Simulation summary

Task: estimate the transition-state theory on optB88-vdW//r2SCAN+rVV10 result for the reaction Ru(chd)(CO)3 → C9H7O3Ru* + H* (by C-H scission, on the surface's metal atoms; Ru(chd)(CO)3 = tricarbonyl(1,3-cyclohexadiene)ruthenium) at a full inhibitor layer of aniline (bound by aniline → C6H6N* + ½ H2; 4.5 per nm²) on clean TiN (100) facet (1.78 nm² surface unit cell, gas-phase pressure of 10 Pa) (remark: not checked against measurements; from a constrained structure, not a true saddle; the final products' energy is unknown; with estimated vibrations).
Answer: log10 of the net rate per site in s⁻¹ at 150 °C, for this reaction in the absence of competing ones -52.4, log10 of the net rate per site in s⁻¹ at 250 °C, for this reaction in the absence of competing ones -42.7 and log10 of the net rate per site in s⁻¹ at 350 °C, for this reaction in the absence of competing ones -36.2

Task: estimate the optB88-vdW//r2SCAN+rVV10 result for tetrakis(dimethylamido)hafnium adsorbed on a full inhibitor layer of octylphosphonic acid (bound by OctPO3H2 + OH* → PC8H18O3* + H2O; 4.1 per nm²), less one molecule per cell, on amorphous SiO<sub>2</sub> with 4.1 OH/nm² (lateral cell area: 1.45 nm²) (remark: not checked against measurements; one patch of a glass that a learned potential made; the reference layer relaxed to a lower form; the slab has a lower form).
Answer: molecular E<sub>ads</sub>, negative for exothermic adsorption -1.11 eV

Q: What does transition-state theory on optB88-vdW//r2SCAN+rVV10 give for the reaction WOCl4 → WOCl3* + Cl* at a full inhibitor layer of aniline (bound by aniline → C6H6N* + ½ H2; 2.7 per nm²) on clean W(110) (1.48 nm² surface unit cell, gas-phase pressure of 10 Pa) (remark: not checked against measurements; each molecule is taken to wait as the bound ion; from a constrained structure, not a true saddle; with estimated vibrations)?
A: The log10 of the rate constant of the reverse reaction in s⁻¹ at 400 °C is 9.4.

Task: estimate the rev-vdW-DF2//r2SCAN+rVV10 result for tris(dimethylamino)silane adsorbed on a full inhibitor layer of butanethiol (bound by BuSH → C4H9S* + ½ H2; 5.7 per nm²), less one molecule per cell, on clean Ru(0001) (lateral cell area: 1.57 nm²) (remark: not checked against measurements).
Answer: molecular E<sub>ads</sub>, negative for exothermic adsorption -0.53 eV